compound & case & theory & remark & Rice-Wang change in the work of separation per solute atom (negative if embrittling) (solute at its most stable site on either fracture surface) [eV] & change in the work of separation per area (solute at its most stable site on either fracture surface) [J/m²] \\
\hline
Sc at the Σ13 (510)[001] STGB in bcc Mo & solute coverage of one atom per 0.76 nm² & r2SCAN meta-GGA & only its sign was checked against measurements & -0.74 & -0.16 \\